Simulation summary

With DD-RSH-CAM, we obtain for the W_Ta defect in argyrodite-type Ag7TaS6 [No. 7] (remark: further charges may be stable) a (+/0) thermodynamic transition level above the valence band edge of 1.29 eV, a (+/0) thermodynamic transition level below the conduction band edge of 0.67 eV, a (0/−) thermodynamic transition level above the valence band edge of 1.83 eV and a (0/−) thermodynamic transition level below the conduction band edge of 0.14 eV.